Calculated properties

r2SCAN+rVV10 gives orthorhombic C4H14F5N2Sc in No. 72 a Pugh ratio (K/G) of 2.43, a vl of 5.43 km/s, a transverse wave speed cT of 2.80 km/s, an average sound velocity of 3.14 km/s, a Debye temperature of 464 K and a κ_min of 1.5 W/mK.
r2SCAN meta-GGA gives hexagonal Zr6BSb2 in No. 189 a 4d-projected electron count per Zr site in the occupied bands of 3.1, an occupied Zr 4d band center relative to the Fermi level of -1.80 eV, a 2p-projected electron count per B site in the occupied bands of 2.6, an occupied B 2p band center relative to the Fermi level of -2.30 eV, a 5s-projected electron count per Sb site in the occupied bands of 1.4 and an occupied Sb 5s band center relative to the Fermi level of -10.35 eV.
r2SCAN meta-GGA predicts that tetragonal strontium peroxide in No. 139 has an O NQCC (absolute value) of 18.6 MHz and a highest pure quadrupole resonance frequency of oxygen of 5.57 MHz.
r2SCAN meta-GGA gives SrPd2Cu3 in P6/mmm a stiffness coefficient c11 of 148 GPa, a stiffness coefficient c12 of 70.8 GPa, a stiffness coefficient c13 of 79.6 GPa, a stiffness coefficient c33 of 208 GPa and a stiffness coefficient c44 of 50.2 GPa.
HSE06 hybrid DFT predicts that RbZn2MnCl8 in P-1 has a theoretical smallest direct band-gap energy Eg,dir of 1.28 eV.
r2SCAN meta-GGA predicts that Sm5Nb2O12 in C2/m has a valence-band separation Ev1 − Ev2 within the VBM spin channel of 2.16 eV.
r2SCAN meta-GGA gives orthorhombic In2Y5Si2 in No. 64 a bare conduction-electron plasma energy Ep of 2.34 eV, an unscreened plasma energy (minimum over polarisation directions) of 1.53 eV, a first (lowest) plasmon energy of 13.47 eV, an αs (opaque sample) of 48 %, a VLT (10 nm film) of 33 % and a spectral extent of optical hyperbolicity of 0.00 eV.
r2SCAN meta-GGA gives tetragonal Ag3Yb5 in No. 140 a reflectivity (450 nm) of 64 %, a reflectivity (550 nm) of 66 %, a reflectivity (633 nm) of 66 % and a reflectivity (650 nm) of 66 %.